1. La2Zn3P4 (lanthanum zinc phosphide) (space group P63/mmc): r²SCAN+rVV10 net magnetization 0.00 μB per atom
2. CsRb5Te3 (space group Pnma): GGA-PBEsol crystallographic density D_x 3.60 g/cm3
3. Ti3WO8 (titanium tungsten oxide) (space group C2/m): r²SCAN+rVV10 net magnetization 0.00 μB per atom
4. Nb5Fe3 intermetallic (space group Im-3m): r²SCAN E_f 0.08 eV per atom
5. Ba2TiSiP4 (space group I-42d): r²SCAN E_f -0.90 eV per atom
6. Mo3Bi intermetallic (space group P2/m): r²SCAN+rVV10 volume per atom 19.9 A^3/atom
7. Ca2SnS4 (calcium tin sulfide) (space group P-4), wavelength: 589: HSE06 with independent particles optical absorption coefficient at 589 nm (HSE06 bands) 0 per μm, independent-particle optical dielectric constant from the HSE06 band structure 4.43, Abbe value based on the HSE06 electronic structure 16.4
8. MnAlO3 (manganese aluminum oxide) (space group P-1): r²SCAN+U shear modulus of elasticity 113 GPa, E 289 GPa
9. SiBi (space group P63/mmc): r²SCAN crystallographic density D_x 6.19 g/cm3, cohesive energy (E_coh) 3.24 eV per atom
10. Zr2VMn3 intermetallic (space group P63/mmc), double counting: fixed, bands: r2scan, kelvin: 600: r²SCAN+DMFT at 600 K with a fixed double counting, paramagnetic charge gap of the paramagnetic DMFT solution 0.0 eV, largest long-lived local moment along one axis in paramagnetic DMFT 0.83 μ_B, largest equal-time local moment ⟨m_z²⟩^(1/2) from dynamical mean-field theory (DMFT) 2.27 μ_B
11. low-temperature Pb3O4: r²SCAN+rVV10 crystallographic density D_x 8.99 g/cm3, decomposition energy ΔE_d (compound minus competing phases) -12 meV atom⁻¹, cohesive energy (E_coh) 4.16 eV per atom [lab value: Pb3O4 (minium, P42/mbc): density 9100 kg/m³; Pb3O4 (tetragonal, P42/mbc): cohesive energy 3.3927 eV per atom (0 K)]
12. HfMoCo4ZnAl (space group P4/mmm): r²SCAN largest local moment 1.36 μ_B, volume magnetization μ_0M 0.00 T, spin polarization ratio at the Fermi energy (absolute value) 0.00 %, energy advantage of parallel spin alignment over the best alternative arrangement -59 meV per magnetic atom
13. Au2HgAs2 (gold mercury arsenide) (space group Cmcm): r²SCAN+rVV10 shear modulus of elasticity 16 GPa, E 43 GPa
14. Sr2CoSe4 (strontium cobalt selenide) (space group P21/c): r²SCAN crystallographic density D_x 5.18 g/cm3, decomposition energy ΔE_d (compound minus competing phases) 70 meV atom⁻¹, cohesive energy (E_coh) 4.06 eV per atom, total DOS at the Fermi energy 0.17 per eV per atom
15. Ba3Zn3N4 (barium zinc nitride) (space group P4/mmm): r²SCAN E_f -0.44 eV per atom
16. NiPd3S (nickel palladium sulfide) (space group R-3c), (10-10)-oriented surface, without spin polarization: r²SCAN work function 4.97 eV